Simulation summary

* monoclinic As5B6Sb [Pm], neutral arsenic vacancy (V_As) (site 1 of 5), cell size N_atoms = 48: DFT (r2SCAN) net magnetic moment of the simulation cell (spin only) 1 Bohr magnetons, largest on-site spin moment 0.300 Bohr magnetons
* hexagonal O3TiZn, antimony-on-zinc substitution (Sb_Zn), sublattice concentration 1/8: r2SCAN+D3(BJ)-ATM net magnetic moment of the simulation cell (spin only) 1 Bohr magnetons, largest on-site spin moment 0.120 Bohr magnetons
* orthorhombic Br4Cs5H [Fmmm], sulfur-on-bromine substitution (S_Br) (site 2 of 2), sublattice concentration 1/12: hybrid DFT (HSE06) (remark: doubtful) net magnetic moment of the simulation cell (spin only) 1 Bohr magnetons
* scheelite-type KO4Re, neutral rhenium vacancy (V_Re), cell size N_atoms = 24: DFT (PBEsol) net magnetic moment of the simulation cell (spin only) 3 Bohr magnetons, largest on-site spin moment 0.535 Bohr magnetons
* YScAlInN4 [Cm], C substituting for N (next to 2 Al, 1 In, 1 Sc and 2 Y), 1 in 16: DFT-LDA net magnetic moment of the simulation cell (spin only) 0.989 Bohr magnetons, largest on-site spin moment 0.466 Bohr magnetons
* cubic perovskite BaO3Sn, ruthenium-on-tin substitution (Ru_Sn), sublattice concentration 1/8: PBEsol+SOC net magnetic moment of the simulation cell (spin only) 2.062 Bohr magnetons, largest on-site spin moment 1.394 Bohr magnetons, maximum absolute local orbital moment 0.319 Bohr magnetons
* beta-InSe, tungsten-on-selenium substitution (W_Se), sublattice concentration 1/16: revTPSS net magnetic moment of the simulation cell (spin only) 2 Bohr magnetons, largest on-site spin moment 1.467 Bohr magnetons
* β-MgMoO4, vanadium-on-molybdenum substitution (site 2 of 2), sublattice concentration 1/4: DFT (PBEsol) net magnetic moment of the simulation cell (spin only) 1 Bohr magnetons, largest on-site spin moment 0.325 Bohr magnetons